DFT results

Q: What does r2SCAN+rVV10 give for Bi2Sn3S8 (C2/m)?
A: The number of 3p electrons per sulfur atom in filled states is 4.6 and the band center ε_3p − E_VBM of occupied S states is -3.16 eV.